{"compound": "(001)-oriented anatase TiO2 after surface hydroxylation (4.7 × 10¹⁴ terminal OH groups/cm²)", "system": "surface O atom (bonded to Ti, and to Ti of the adsorbate; 0.1 Å below the adsorbate-free surface's top heavy atom) beside the adsorbed product of the step O-TiI3* + H2O → O-TiI2(OH)* + HI (earlier: TiI4 binds at O-H and loses I as HI), coverage = 0.78/nm2", "method": "r2SCAN on r2SCAN+rVV10 geometries", "remark": "the real surface's full reconstruction is left out; the product may have lower forms", "atoms-in-molecules (AIM) charge on O in the ground state [e]": -1.07, "Bader charge of O with the core hole (hole charge included) [e]": -0.69}
{"compound": "Re", "space_group": "P63/mmc", "system": "free-standing 0.56 nm diameter [10-10] nanowire, 8 atoms per repeat", "method": "PBEsol on rescaled r2SCAN geometries", "remark": "not checked against measurements", "formation energy per atom relative to the parent bulk crystal at 0 K [eV atom⁻¹]": 2.411, "excess energy normalized by the nominal surface area at 0 K [J m-2]": 3.70}
{"compound": "Pca2₁ HfO2 with Ba on 3.12% and Ta on 6.25% of the cation sites", "system": "zero external stress, one Hf29Ta2BaO64 SQS supercell, one domain, index 1 for the long axis and 3 for the polar axis, pointing along P relative to fluorite", "method": "LDA", "remark": "not checked against measurements", "33 component of the piezoelectric stress tensor e [C/m²]": -1.57, "31 component of the piezoelectric stress tensor e [C/m²]": -1.48, "32 component of the piezoelectric stress tensor e [C/m²]": -1.43, "15 component of the piezoelectric stress tensor e [C/m²]": -0.14, "24 component of the piezoelectric stress tensor e [C/m²]": 0.78}
{"compound": "a-In-Zn-O (cation ratio In:Zn = 1:3)", "system": "In atom (bonded to 5 O; 3.63 Å from the defect) at an O vacancy holding two H (charge 0; as two H on metals; the missing O was bonded to 4 Zn; nearest metals Zn at 1.7 Å, Zn at 2.0 Å, Zn at 2.5 Å, Zn at 3.1 Å and Zn at 3.4 Å)", "method": "r2SCAN", "remark": "such values missed their lab check, which had only other elements; a learned potential made the glass; includes a lasting rearrangement of the glass", "¹¹⁵In nuclear quadrupole coupling constant (C_Q) [MHz]": -211, "asymmetry parameter η of the electric field gradient tensor": 0.82}
{"compound": "dissociation of [In(C3H4N2)2(H2O)4]³⁺ into [In(C3H4N2)2(OH)(H2O)3]²⁺ and H⁺ in water", "system": "ligand, in any protonation state: imidazole", "method": "r2SCAN-D4/SMD//B3LYP-D4 with 12 explicit outer waters", "remark": "the same calculation in ωB97M-V/SMD missed its lab check; the method's mean absolute error on like measurements is 2.6 log units; a structure keeps a stray imaginary mode", "acidity constant pK_a at 25 °C": 2.5}
{"compound": "amorphous In-Ga oxide (In:Ga = 2:1)", "system": "O atom (bonded to 3 In and 1 Ga; 2.27 Å from the defect) at an O vacancy holding one H (charge -1; as H on metal; the missing O was bonded to 4 In; nearest metals In at 2.0 Å, In at 2.2 Å, In at 2.4 Å, In at 2.6 Å and Ga at 3.4 Å)", "method": "LAK on r2SCAN geometries", "remark": "such values missed their lab check; a learned potential made the glass; it may ionize in a larger cell; metals trap two of the electrons, and in HSE06 such forms are almost never as stable as charge +1; includes a lasting rearrangement of the glass", "¹⁷O NMR quadrupolar coupling parameter C_Q [MHz]": 2.46}
{"compound": "4H-carborundum", "system": "rhodium substitutional on silicon, 4H polytype, charge +1, on the Si site with 4 C at 1.89 to 1.90 Å, atom: Si with 4 C at 1.88 to 1.90 Å, 3.1 Å from the defect", "method": "r2SCAN", "QTAIM atomic charge of Si in the ground state [e]": 2.72, "shift in the QTAIM atomic charge of Si from its value in the defect-free crystal [e]": -0.01}
{"compound": "beta-trisilicon tetranitride", "space_group": "#176", "system": "oxygen-oxygen pair (O_N–O_i), N site, CN = 3 (Si), d_avg = 1.73 Å, M = 1 μB (q = 0), 0 μB (q = -1)", "method": "r2SCAN", "remark": "this method missed its lab check", "acceptor ionization energy (-/0) [eV]": 0.78, "(-/0) CTL below the CBM [eV]": 4.20}
{"compound": "a Si dangling bond (backed by two Si and one O) with B in place of the Si near the interface of HfO2/SiO2 on Si(001)", "system": "0.5 Å into the Si from interface 4, the lower (001) face of Si against SiO2", "method": "HSE06", "remark": "one site in one model; not checked against measurements", "passivation reaction energy (negative if exothermic) exchanging atoms with α-rhombohedral B and Si (Fermi level at mid-gap of Si) [eV]": -0.36}
{"compound": "Co", "space_group": "Fm-3m", "system": "Ti-Ti pair (Ti on Co's site), 108-site supercell, 4.98 Å apart, on lattice sites 4.97 Å apart, sharing 1 host neighbour, parallel moments", "method": "r2SCAN", "remark": "this method missed its lab check on indium's pairs in Cu and Ag; r2SCAN overstates cobalt's moment", "E_bind (> 0 attractive, < 0 repulsive) [eV]": 0.041}
{"compound": "bare Pd(111)", "system": "O atom (in CO; bonded to C) of the adsorbed product of the step CoCp(CO)2 → Co(C5H5)(CO)* + CO*, coverage 0.95 per nm²", "method": "RPBE ΔSCF on r2SCAN+rVV10 geometries", "remark": "its lab check passed, but had no case like this; may be in another magnetic state; the product may have lower forms", "O 1s BE (vs. EF, one-point calibration to experiment) [eV]": 530.77}
{"compound": "α-cristobalite SiO2(101) with 4.9 single silanols per nm²", "system": "band of the O-H stretch of weakly hydrogen-bonded OH bonded to Si (one mode per cell) at the reacting site after the step O-SiMe3* + AlMe2(OiPr) → O-AlMe(OiPr)* + SiMe4 (earlier: SiMe3(NMe2) binds at O-H and loses NMe2 as HNMe2), 1.6 nm² cell", "method": "r2SCAN+rVV10", "remark": "such values missed their lab check in r2SCAN+rVV10; the product may have lower forms; rough for a hydrogen-bonded group", "anharmonicity-corrected wavenumber (Morse model) [1/cm]": 3444}
{"compound": "Si-O bond-breaking step in wet etching of SiO2 (modeled by the Si(OSiH3)(OH)2-OSiH3 cluster) by liquid water", "system": "pure water, 2 explicit water molecules added, via the associative pathway", "method": "r2SCAN-D4/SMD//B3LYP-D4", "remark": "this method missed its lab check", "ΔG of the reactant complex vs. separated reactants (25 °C) [kJ mol⁻¹]": 8.8, "free energy of the Si–O bond-forming transition state TS1 relative to the isolated reactants at 25 °C [kJ mol⁻¹]": 54.5, "free energy of intermediate 1 (adduct) at 25 °C with respect to the separated reactants [kJ mol⁻¹]": 50.6, "free energy of intermediate 2 (an adduct) with respect to the isolated reactants at 25 °C [kJ mol⁻¹]": 75.2, "G_rel of the product complex (25 °C, reference: infinitely separated reactants) [kJ mol⁻¹]": 21.0}
{"compound": "O vacancy near the interface of monoclinic ZrO2(001) on amorphous SiO2", "system": "interface 2, depth 3.5 Å into a-SiO2, 2 silicon neighbors", "method": "r2SCAN", "remark": "one site in one model; a metastable level in HSE06; the same calculation in HSE06 missed its lab check", "Et − EV (+1/0, m-ZrO2) [eV]": 0.55}
{"compound": "HfZrO4", "space_group": "Pc", "system": "C on O's site next to Sr on Hf's site, polar orthorhombic phase, Hf and Zr in alternate (001) planes, charge +1, spin 1/2, on the O site with 2 Hf and 2 Zr at a mean 2.19 Å, about C1 symmetry, nucleus: O with 1 C at 1.38 Å, 2 Hf at 2.14 to 2.56 Å and 1 Zr at 2.31 Å, 1.38 Å from the atom with the most spin", "method": "HSE06", "remark": "this charge is never the stable one", "a_iso(¹⁷O) [MHz]": -8.89, "¹⁷O anisotropic hfi parameter (A∥ − a)/2 [MHz]": -15.4, "oxygen-17 quadrupole coupling constant (QCC) [MHz]": -6.76, "ηQ": 0.49, "net spin within the atom's Voronoi cell [electrons]": 0.090, "PAW-sphere s spin population of the atom [electrons]": 0.001}
{"compound": "S diffusion along the Σ13 (320)[001] symmetric tilt grain boundary in fcc Cu", "method": "r2SCAN", "remark": "this method missed its lab check; may depend on the cell's width", "barrier to sulfur migration by an interstitial or interstitialcy mechanism along [001] [eV]": 0.96, "barrier to sulfur migration by an interstitial or interstitialcy mechanism along [2-30] [eV]": 1.31}
{"compound": "bare (10-10) surface of AlN", "system": "ordered monolayer of the sulfonic acid C6H6O3S (R-SO3H → RSO3* + H*, R = phenyl, H* on a surface anion), Γ = 2.59 molecules nm⁻², 2/cell", "method": "rev-vdW-DF2", "remark": "this kind of calculation missed its lab check", "ML thickness (top atom of uncoated substrate to top atom of film, leaving out H) [Å]": 5.2}
{"compound": "amorphous-phase InGaZnO4", "system": "O atom (neighbours Ga at 1.83 Å (which has 3 O), Zn at 1.91 Å (4 O), Zn at 1.97 Å (4 O); 3.16 Å from the defect) at an O vacancy holding one H (charge 0; as H on metal; the missing O was bonded to 1 Ga and 2 Zn; nearest metals Ga at 1.9 Å, Zn at 1.9 Å, Zn at 2.2 Å, Zn at 3.4 Å and Ga at 3.8 Å)", "method": "LAK on r2SCAN geometries", "remark": "not checked against measurements; a learned potential made the glass; it may ionize in a larger cell; this form is never the stable one in HSE06", "Fermi contact coupling A_iso of ¹⁷O [MHz]": -87.0, "smallest-magnitude principal value of the ¹⁷O hyperfine tensor [MHz]": -78.0, "intermediate-magnitude principal component of the oxygen-17 hyperfine interaction [MHz]": -78.0, "¹⁷O hyperfine tensor eigenvalue of greatest magnitude [MHz]": -107}
{"compound": "corundum (aluminum(III) oxide)", "system": "yttrium-oxygen pair (Y_Al–O_i), charge +2, spin 1, about C1 symmetry, nucleus: O with 4 Al at 1.87 to 1.99 Å, 2.48 Å from the atom with the most spin", "method": "PBEsol on HSE06 geometries", "a_iso(¹⁷O) [MHz]": -2.89, "¹⁷O anisotropic hfi parameter (A∥ − a)/2 [MHz]": -7.68, "oxygen-17 quadrupole coupling constant (QCC) [MHz]": 1.12, "net spin within the atom's Voronoi cell [electrons]": 0.094}
{"compound": "gaseous LaH(OiPr)2", "system": "name: hydridodiisopropoxolanthanum", "method": "binary-encounter-Bethe (BEB) theory on Hartree-Fock orbitals with an ωB97M-V threshold", "remark": "not checked against measurements", "maximum total electron ionization cross section σ_max [Å²]": 24.8, "electron kinetic energy at the ionisation cross-section peak (E_peak) [eV]": 76}
{"compound": "hafnon (hafnium(IV) silicate)", "system": "copper substitutional on hafnium, total magnetic moment 2 μB for q = -1 and 1 μB for q = -2", "method": "HISS", "remark": "such values missed their lab check", "emission FWHM at 0 K for electron capture in charge state -1 [eV]": 0.57}
{"compound": "amorphous In-Ga-Zn-O (In:Ga:Zn = 1:4:1)", "system": "O atom (bonded to 1 In and 2 Ga at 1.86 to 2.18 Å), no defects, quench #8", "method": "LAK on r2SCAN geometries", "remark": "such values missed their lab check; a learned potential made the glass; the sign means little, as η is near 1", "¹⁷O NMR quadrupolar coupling parameter C_Q [MHz]": 4.25}
{"compound": "a-In-Zn-O (cation ratio In:Zn = 1:5)", "system": "Zn atom (bonded to 4 O; 2.69 Å from the defect) at an O vacancy holding two H (charge +2; as one H on metal and a hydroxyl; the missing O was bonded to 2 In and 2 Zn; nearest metals Zn at 1.8 Å, In at 2.4 Å, In at 2.4 Å, Zn at 2.8 Å and Zn at 3.6 Å)", "method": "r2SCAN", "remark": "such values missed their lab check; a learned potential made the glass", "⁶⁷Zn C_Q [MHz]": -26.8, "asymmetry parameter η of the electric field gradient tensor": 0.38}
{"compound": "amorphous In-Ga-Zn-O (In:Ga:Zn = 2:1:3)", "system": "O atom (bonded to 1 In, 1 Ga and 1 Zn; 2.98 Å from the defect) (the lower in shift of 2 such) at an O vacancy (charge 0; the missing O was bonded to 3 In and 1 Zn; nearest metals Zn at 1.9 Å, In at 1.9 Å, In at 2.1 Å, In at 2.3 Å and Ga at 3.3 Å)", "method": "r2SCAN", "remark": "not checked against measurements; a learned potential made the glass; with the core hole its sign may differ", "initial-state O 1s binding energy relative to the average for oxygen in the defect-free film [eV]": -0.04, "O 1s binding energy shift without final-state effects, relative to the same atom in the absence of the defect [eV]": 0.01}